{"compound": "Ir3Al", "space_group": "I4/mcm", "system": "at 10 GPa", "method": "GGA-PBEsol", "reflectance (589 nm) [%]": 57.36, "refractive index n (λ = 589 nm)": 3.831, "extinction coefficient at 589 nm": 3.550, "refractive index n (λ = 193 nm)": 1.694, "extinction coefficient at 193 nm": 1.920}
{"compound": "PdZrF₆", "space_group": "R3̄", "method": "r²SCAN", "reflectance (589 nm) [%]": 2.680, "refractive index n (λ = 589 nm)": 1.391, "extinction coefficient at 589 nm": 0.009, "refractive index n (λ = 193 nm)": 1.345, "extinction coefficient at 193 nm": 0.241}